Simulation summary

| Formula | Symmetry | Case | Functional | Remark | Result |
|---|---|---|---|---|---|
| 3R-copper aluminum dioxide | - | As_Al, 1 in 7 | r2SCAN+rVV10 | - | substitutional energy 7.58 eV |
| orthorhombic Sn5Ag | Fmmm | - | MS1 | - | D(E) averaged from about 0.4 eV below to about 0.4 eV above EF 0.428 states/eV per atom |
| monoclinic Au6RuHf2(001) slab | C2/m | 6.2 Å film | LDA | - | D(E) averaged from about 0.2 eV below to about 0.2 eV above EF 0.706 states/eV per atom |
| trigonal Zn3HgSTe3 | P3m1 | V_Te× (next to 3 Hg and 1 Zn), 32-atom cell, from the pure elements | LDA | doubtful: it includes the strain energy of another functional's geometry | defect formation energy 1.69 eV |
| tetragonal Ag5ZrSc4(110) slab | P4/mmm | 9.5 Å film | r2SCAN | - | WF 3.66 eV |
| LuAgSn | P63mc | (11-20) surface, 9.2 Å film | r2SCAN+SOC | - | calculated band gap 0.00 eV |
| orthorhombic PtSr2H6(110) slab | Cmce | 5.1 Å film | HSE06 | - | ionisation energy 5.04 eV |
| tetragonal Mo2WNbSi8 | I4/mmm | V_Mo×, 24-atom cell | HSE06 | - | D(E) averaged from about 0.4 eV below to about 0.4 eV above EF 0.223 states/eV per atom |
| hexagonal NiTa6Ge2 | P-62m | - | LDA | - | calculated band gap 0.00 eV |
| gamma-caesium lead chloride | - | Kr_i×, 40-atom cell | DD-r2SCANH | - | calculated widest band gap in the vicinity of the Fermi level 4.622 eV; calculated energy gap between occupied and unoccupied states 4.622 eV |
| trigonal NiCoMo(11-20) slab | P3m1 | 3.9 Å film | MACE-MPA-0 (machine-learned potential) | - | γ_surf 2.25 J/m² |
| orthorhombic Al5Pt2Nb | Fmmm | - | HSE06 | - | calculated band gap 0.00 eV |